Calculated properties

## α-cristobalite SiO2(101) surface with 4.9 single silanol groups per nm², band of the O-H stretch of OH bonded to Si (one mode per cell) at the reacting site after the step O-H* + SiH2I2 → O-SiH2I* + HI, supercell cross-section 1.6 nm²
rev-vdW-DF2 results
remark: the product may have lower forms
mean bond distance of the stretching bonds: 0.971 angstrom